First-principles data

- K2Cs2OIBr in I4mm, tetragonal: MACE-MPA-0 (machine-learned potential) elastic constant C44 0.99 GPa, Poisson's ratio (Hill average) 0.330
- Sn6STe5 in P-3m1: GGA-PBEsol elastic constant C44 50.60 GPa, Poisson's ratio (Hill average) 0.243, longitudinal speed of sound in a polycrystal 3.726 km/s, transverse speed of sound in a polycrystal 2.172 km/s, elastic Debye temperature 231.7 K
- MgSnTe2 in P3m1, trigonal: rVV10 elastic constant C44 7.17 GPa, Poisson's ratio (Hill average) 0.337
- SnCaAg2Cl6 in R3, rhombohedral: PET-MAD-S 1.6 (machine-learned potential) elastic constant C44 8.81 GPa, Poisson's ratio (Hill average) 0.407, longitudinal speed of sound in a polycrystal 3.425 km/s, transverse speed of sound in a polycrystal 1.359 km/s, elastic Debye temperature 153.4 K
- RhHfP in F-43m, cubic: GGA-PBEsol elastic constant C44 76.23 GPa, Poisson's ratio (Hill average) 0.351, longitudinal speed of sound in a polycrystal 5.062 km/s, transverse speed of sound in a polycrystal 2.423 km/s, elastic Debye temperature 314.9 K
- TaCu2Al3 in P4/mmm: PET-OMat-S (machine-learned potential) elastic constant C44 71.79 GPa, Poisson's ratio (Hill average) 0.331, longitudinal speed of sound in a polycrystal 5.153 km/s, transverse speed of sound in a polycrystal 2.593 km/s, elastic Debye temperature 355.6 K
- AuTa4C2S in P-6m2, hexagonal: MACE-MPA-0 (machine-learned potential) (remark: doubtful: it relaxed to a cell whose proportions differ from the given one's by over 8%) elastic constant C44 43.26 GPa, Poisson's ratio (Hill average) 0.341, longitudinal speed of sound in a polycrystal 4.441 km/s, transverse speed of sound in a polycrystal 2.179 km/s, elastic Debye temperature 299.7 K
- Nb2PbC in P63/mmc: PET-OMat-S (machine-learned potential) elastic constant C44 71.23 GPa, Poisson's ratio (Hill average) 0.270, longitudinal speed of sound in a polycrystal 4.734 km/s, transverse speed of sound in a polycrystal 2.658 km/s, elastic Debye temperature 344.5 K
- NiZn2Ba in R-3m, rhombohedral: MACE-MPA-0 (machine-learned potential) elastic constant C44 12.89 GPa, Poisson's ratio (Hill average) 0.310, longitudinal speed of sound in a polycrystal 3.592 km/s, transverse speed of sound in a polycrystal 1.885 km/s, elastic Debye temperature 218.3 K
- SnAuNi2 in Fm-3m, cubic: GGA-PBEsol elastic constant C44 75.92 GPa, Poisson's ratio (Hill average) 0.416
- EuLiSF in P4/nmm: r²SCAN elastic constant C44 41.14 GPa, largest spin moment on one atom 6.820 μB, Poisson's ratio (Hill average) 0.233, longitudinal speed of sound in a polycrystal 4.514 km/s, transverse speed of sound in a polycrystal 2.664 km/s, elastic Debye temperature 341.3 K
- Ga4SnSb2S in I-42m: GGA-PBEsol elastic constant C44 36.31 GPa, Poisson's ratio (Hill average) 0.262, longitudinal speed of sound in a polycrystal 4.115 km/s, transverse speed of sound in a polycrystal 2.337 km/s, elastic Debye temperature 259.1 K
- Pt2Zr3Hf in P4mm, tetragonal: PET-OMat-S (machine-learned potential) elastic constant C44 63.11 GPa, Poisson's ratio (Hill average) 0.340, longitudinal speed of sound in a polycrystal 4.201 km/s, transverse speed of sound in a polycrystal 2.071 km/s, elastic Debye temperature 255.4 K
- Pd2MgBa in R-3m, rhombohedral: MACE-MPA-0 (machine-learned potential) elastic constant C44 16.50 GPa, Poisson's ratio (Hill average) 0.291, longitudinal speed of sound in a polycrystal 3.358 km/s, transverse speed of sound in a polycrystal 1.824 km/s, elastic Debye temperature 205.4 K
- ZnCdSi2P4 in I-4, tetragonal: SevenNet-l3i5 (machine-learned potential) elastic constant C44 42.35 GPa, Poisson's ratio (Hill average) 0.312, longitudinal speed of sound in a polycrystal 5.753 km/s, transverse speed of sound in a polycrystal 3.005 km/s, elastic Debye temperature 365.6 K
- Mg2SrH6 in P4/mmm, tetragonal: MACE-MPA-0 (machine-learned potential) elastic constant C44 21.86 GPa, Poisson's ratio (Hill average) 0.239, longitudinal speed of sound in a polycrystal 6.056 km/s, transverse speed of sound in a polycrystal 3.549 km/s, elastic Debye temperature 497.5 K
- GeSb2SeTe3 in R3m, rhombohedral: LDA elastic constant C44 38.75 GPa, Poisson's ratio (Hill average) 0.236
- PdPt8 in I4/mmm, tetragonal: PET-OMat-S (machine-learned potential) elastic constant C44 68.25 GPa, Poisson's ratio (Hill average) 0.419, longitudinal speed of sound in a polycrystal 3.856 km/s, transverse speed of sound in a polycrystal 1.440 km/s, elastic Debye temperature 194.8 K
- GaV3C2 in P63/mmc, hexagonal: PET-OMAD-S (machine-learned potential) elastic constant C44 144.7 GPa, Poisson's ratio (Hill average) 0.240, longitudinal speed of sound in a polycrystal 7.426 km/s, transverse speed of sound in a polycrystal 4.345 km/s, elastic Debye temperature 652.0 K
- Mo2W5 in R-3m: EAM (force field) elastic constant C44 149.2 GPa, Poisson's ratio (Hill average) 0.285, longitudinal speed of sound in a polycrystal 5.438 km/s, transverse speed of sound in a polycrystal 2.982 km/s, elastic Debye temperature 393.7 K
- Ga5PAs3Sb in R3m: GGA-PBEsol elastic constant C44 35.85 GPa, Poisson's ratio (Hill average) 0.254, Vickers hardness (empirical estimate) 5.883 GPa, longitudinal speed of sound in a polycrystal 4.778 km/s, transverse speed of sound in a polycrystal 2.743 km/s, elastic Debye temperature 317.6 K
- RbPN2 in I4/mcm, tetragonal: PET-OMat-S+D3(BJ) (machine-learned potential) elastic constant C44 14.02 GPa, highest zone-centre vibration of the computed cell 1374 cm⁻¹, energy of mixing from RbN3 and RbP3 in the I4/mcm structure 163.9 meV/atom, Poisson's ratio (Hill average) 0.289, longitudinal speed of sound in a polycrystal 3.280 km/s, transverse speed of sound in a polycrystal 1.787 km/s
- RhTiAs in F-43m, cubic: LDA elastic constant C44 77.63 GPa, Poisson's ratio (Hill average) 0.351, longitudinal speed of sound in a polycrystal 5.852 km/s, transverse speed of sound in a polycrystal 2.805 km/s, elastic Debye temperature 371.4 K
- CuAuCl6 in R-3, rhombohedral: PET-MAD-S 1.6 (machine-learned potential) elastic constant C44 16.84 GPa, Poisson's ratio (Hill average) 0.277, longitudinal speed of sound in a polycrystal 3.296 km/s, transverse speed of sound in a polycrystal 1.832 km/s, elastic Debye temperature 216.5 K
- HgCd4S4Te in I-4m2, tetragonal: Stillinger-Weber (force field) elastic constant C44 36.44 GPa, Poisson's ratio (Hill average) 0.273, longitudinal speed of sound in a polycrystal 4.195 km/s, transverse speed of sound in a polycrystal 2.343 km/s, elastic Debye temperature 260.4 K
- TiScY in I4mm, tetragonal: SevenNet-l3i5 (machine-learned potential) elastic constant C44 17.96 GPa, Poisson's ratio (Hill average) 0.394, longitudinal speed of sound in a polycrystal 4.620 km/s, transverse speed of sound in a polycrystal 1.934 km/s, elastic Debye temperature 225.7 K
- Ga3C in R-3m: PET-OMat-S (machine-learned potential) elastic constant C44 14.86 GPa, Poisson's ratio (Hill average) 0.296, longitudinal speed of sound in a polycrystal 4.258 km/s, transverse speed of sound in a polycrystal 2.294 km/s, elastic Debye temperature 310.3 K
- B7N5P2 in I-4m2, tetragonal: PET-OMat-S+D3(BJ) (machine-learned potential) elastic constant C44 277.6 GPa, Poisson's ratio (Hill average) 0.179, Vickers hardness (empirical estimate) 33.70 GPa, longitudinal speed of sound in a polycrystal 12.97 km/s, transverse speed of sound in a polycrystal 8.110 km/s, elastic Debye temperature 1374 K
- YPdZnGa2 in I-4m2: MACE-MPA-0 (machine-learned potential) elastic constant C44 40.41 GPa, Poisson's ratio (Hill average) 0.338, longitudinal speed of sound in a polycrystal 3.955 km/s, transverse speed of sound in a polycrystal 1.957 km/s, elastic Debye temperature 247.0 K
- Ag2BeBr4 in I-42m, tetragonal: PET-OMAD-S (machine-learned potential) elastic constant C44 7.06 GPa, highest zone-centre vibration of the computed cell 478.9 cm⁻¹, Poisson's ratio (Hill average) 0.383, longitudinal speed of sound in a polycrystal 2.220 km/s, transverse speed of sound in a polycrystal 0.967 km/s, elastic Debye temperature 106.8 K
- NaYOS in R-3m, rhombohedral: SevenNet-l3i5 (machine-learned potential) elastic constant C44 43.01 GPa, Poisson's ratio (Hill average) 0.249, longitudinal speed of sound in a polycrystal 5.234 km/s, transverse speed of sound in a polycrystal 3.025 km/s, elastic Debye temperature 380.0 K
- CuIrSr2C in P4/mmm, tetragonal: MACE-MPA-0 (machine-learned potential) elastic constant C44 11.12 GPa, Poisson's ratio (Hill average) 0.298, longitudinal speed of sound in a polycrystal 3.877 km/s, transverse speed of sound in a polycrystal 2.080 km/s, elastic Debye temperature 241.2 K